Compound & Space group & System & Functional & Remark & Result \\
\hline
MgSn3O4 & P4mm & - & revTPSS & doubtful: it includes the strain energy of another functional's geometry & energy of formation -1.62 eV per atom \\
Sr2LaFe3O9 & P-3m1, No. 164 & - & HSE12s & - & net moment 0.87 μB per atom \\
Ca3Al2O6 & I4/mmm, No. 139 & - & DFT (PBEsol) & - & bulk modulus 144 GPa \\
ZnLuAlSe4 & I-4, No. 82 & under an applied pressure of 1 GPa & DFT (PBEsol) & - & volume 23.0 Å³ per atom \\